Calculated properties

formula  space group  method  atomic volume [Å^3/atom]
SnY₂Se₄  Pmm2  r²SCAN+rVV10  28.8
Cs₂TeI₄Cl₂  C2/m  r²SCAN  43.0
MoSn₂O₄  P4/nmm  r²SCAN+rVV10  15.1
TiGeSi  Cmcm  r²SCAN  15.1
CoFe₃Hf₂  R-3m  r²SCAN  14.3
Zn₄Pt₅Rh₃  P4/mmm  r²SCAN  14.1
Ga₂BiO₅  Pnma  r²SCAN+rVV10  11.5
Cd₂MnLa₂P₄  P6₃/mmc  r²SCAN  24.5
Ti₂SiN₄  P2₁/m  r²SCAN  10.5
Pb3ZrO5  P-1  r²SCAN+rVV10  17.8
Ba2SmMgN3  P21  r²SCAN+rVV10  19.3
Cu3Zn2O5  P-4m2  r²SCAN  11.2
ZnGeSb2  Pmma  r²SCAN+rVV10  28.1
GaCr₃Ti₃Ge₂  P-6  r²SCAN  15.1
CdOI₂  C2/c  r²SCAN+rVV10  30.2
GaSc₃O₆  R-3  r²SCAN+U  11.4